| crystal | space group | case | theory | remark | surface energy [J m⁻²] |
|---|---|---|---|---|---|
| Pd2 Zn2 Zr1 (100) | P4/mbm, #127 | 11.0 Å slab | r2SCAN+SOC | doubtful: it includes the strain energy of another functional's geometry | 1.72 |